formula, space group, method, longitudinal wave speed c_L in a polycrystal [km s⁻¹], v_t (polycrystal) [km s⁻¹], elastic Debye temperature θ_D [K]
spinel In2CdO4, -, r²SCAN, 5.521, 2.622, 365.2
cubic GaSr3O, Pm-3m, MACE-MPA-0 (machine-learned potential), 4.100, 2.483, 272.2
triclinic Ga3In3P2SbAs3, P1, MACE-MPA-0+D3(BJ) (machine-learned potential), 4.375, 2.269, 256.2
monoclinic Ga4P2SbAs, Pm, MACE-MPA-0 (machine-learned potential), 4.978, 2.778, 320.5